Formula & Symmetry & Case & Method & Remark & Result \\
\hline
TiGeSi & C2/c & (001) face, 4.4 Å slab & DFT (LDA) & - & E$_{vac}$ − E$_{F}$ 4.04 eV \\
Mg2SSe & C2/m & P substituting for S, under -2.4% of biaxial strain in the (11-20) plane ({110} on the underlying cubic axes), 1 in 9 & DFT-r2SCAN & doubtful: it includes the strain energy of another functional's geometry & substitutional energy 3.18 eV \\